First-principles data

Formula & Case & Functional & Remark & Activation barrier (from the adsorbed state) [eV] & Transition-state energy (relative to the separated reactants) [eV] & Reverse barrier (from the adsorbed products) [eV] & Overall barrier (largest rise from any state to a later one, desorption included) [eV] \\
\hline
hydroxylated m-HfO$_{2}$($\bar{1}$11) surface with 2.3 nm⁻² terminal and 2.3 nm⁻² bridging OH & reaction O-H* + GaMe3 → O-GaMe2* + CH4 (first ligand exchange), 1.31 nm² surface cell & RPBE//r2SCAN+rVV10 & r2SCAN+rVV10 missed its lab check on barriers; other bonds change too & 0.27 & 0.64 & 1.00 & 0.64 \\